First-principles data

* amorphous InGaZnO4 quenched at 3 K/ps, O atom (bonded to 2 In and 3 Zn; to 2 In and 2 Zn without the defect; 2.42 Å from the defect) at an O vacancy (charge +2; the missing O was bonded to 1 In, 1 Ga and 2 Zn; nearest metals Zn at 1.8 Å, Zn at 1.8 Å, Ga at 2.7 Å, In at 3.0 Å and Zn at 3.0 Å): HSE06 on r²SCAN geometries (remark: such values missed their lab check; a learned potential made the glass; includes a lasting rearrangement of the glass) quadrupole coupling C_Q of ¹⁷O 3.46 MHz
* β-Si3N4 [P63/m], C_{N}–C_{N} center, charge -1, spin 1/2, on the N site with 3 Si at a mean 1.73 Å and the N site with 3 Si at a mean 1.73 Å, about C3h symmetry, nucleus: C with 3 Si at 1.78 Å, part of the defect and with the most spin, mean of 2 alike: PBEsol on HSE06 geometries (remark: this charge is never the stable one) isotropic ¹³C hyperfine coupling a 57.3 MHz, axial ¹³C hyperfine coupling b (A∥ = a + 2b) 35.6 MHz, net spin on the atom (in its Voronoi cell) 0.380 electrons
* isolated neutral Kr–Nb diatomic system, for the lowest-energy unrestricted determinant found: scalar-relativistic r²SCAN net number of unpaired spins (2.2 Å apart) 5, net number of unpaired spins (2.4 Å apart) 5, net number of unpaired spins (2.6 Å apart) 5, net number of unpaired spins (2.8 Å apart) 5
* the aqueous cleavage of the Sn-O bond of Sn(OH)3-OSn(OH)3 (a cluster model of SnO2) by NH2OH (by its O), 3 further explicit waters, etchant at 1 mol/L, a path on which the metal first binds the new group: LC-ωPBE-D3(BJ)/SMD//B3LYP-D4 (remark: this method missed its lab check; the metal has fewer neighbors than in many solids, so may react far more easily than its film; the metal may hold too few waters; ωB97M-V's barriers on metals are below measured ones; forms with a further bridge, which can be much lower, were left out) Gibbs energy barrier at 25 °C (largest rise from the reactants or any minimum reached first) 49.8 kJ/mol, log10 of the Eyring rate per bond in s⁻¹ (25 °C, 1 mol/L of etchant) 4.1
* Pt substituting for one Si atom at a depth of 1.6 Å in Ni/Si-terminated NiSi(010), lattice constants ordered b < a < c: rev-vdW-DF2 (remark: this method missed its lab check on pure metals; a host atom moved far off its site) substitution energy (Pt taken from solid Pt, Si returned to solid Si) 0.59 eV, segregation energy (from the like site 5.0 Å deep, negative if this site is favored) -0.93 eV
* electron-attachment-induced fragmentation of gaseous In(OAc) into OAc⁻ and a neutral indium atom: ωB97M-V//ωB97X-D3(BJ) (remark: not checked against measurements) thermochemical threshold energy at 0 K 1.19 eV
* amorphous Si2N2O (1.7 NH2/nm², 3.4 OH/nm², 3.4 NH/nm²), SnCl4 adsorbed, 1.18 nm² surface unit cell, gas-phase pressure of 10 Pa: transition-state theory on ωB97M-V//r²SCAN+rVV10 (remark: not checked against measurements; one patch of a glass that a learned potential made; the slab has a lower form) log10 of the equilibrium fractional coverage by the intact molecule, ignoring reactions (250 °C) -2.8
* fcc Cu Σ13 (320)[001] symmetric tilt grain boundary containing Pd, one segregated atom for every 0.69 nm² of boundary: RPBE (remark: only its sign in r2SCAN was checked against measurements) Rice-Wang change in the work of separation per solute atom (negative if embrittling) (solute at its most stable site on either fracture surface) 0.20 eV
* ZnO, N_{O}–N_{O} center, charge -1, spin 1/2, about Cs symmetry, nucleus: Zn with 1 N at 1.94 Å and 3 O at 1.99 to 2.02 Å, 1.94 Å from the atom with the most spin, mean of 2 alike: r²SCAN on HSE06 geometries (remark: the isotropic part lacks core polarization) isotropic ⁶⁷Zn hyperfine coupling a -0.20 MHz, axial ⁶⁷Zn hyperfine coupling b (A∥ = a + 2b) 3.21 MHz
* Ru(0001) bearing 6.0 terrace Cl per nm², etch step *RuO + *Cl → RuOCl(g) (the Ru is an adatom, and takes Cl from the terrace), 1.01 nm² surface cell: rev-vdW-DF2//r²SCAN+rVV10 (remark: not checked against measurements; a structure isn't fully relaxed) reaction energy (to the adsorbed product in its lowest form found) -0.79 eV
* N on O's site in amorphous Ga-Zn oxide (Ga:Zn = 1:5), charge +1, as N bonded to an O, with O bonded to Zn at 2.01 Å, Zn at 2.17 Å, and N bonded to Zn at 1.87 Å, Zn at 2.03 Å, Zn at 2.08 Å: DFT (r2SCAN) (remark: a learned potential made the glass; the holes would rather be in the valence band) O-N bond length 1.534 Å, highest harmonic wavenumber of the defect's atoms, with the host held 768 cm-1, Bader charge of that O -0.85 e, Bader charge of that N -0.88 e
* free-standing α-Al2O3(10-10) slab (corundum, R-3c) with 12 cation layers, Miller indices refer to a 4.8 × 4.8 × 13.0 Å cell, 2 O per 62 Å² cell on each surface replaced by 2 F each: r²SCAN+rVV10 (remark: not checked against measurements) spacing between cation layers 7 and 8 (counted from the face with the higher vacuum level) 1.366 Å, spacing between cation layers 8 and 9 (counted from the face with the higher vacuum level) 1.380 Å, spacing between cation layers 9 and 10 (counted from the face with the higher vacuum level) 1.351 Å, spacing between cation layers 10 and 11 (counted from the face with the higher vacuum level) 1.423 Å, spacing between cation layers 11 and 12 (counted from the face with the higher vacuum level) 1.330 Å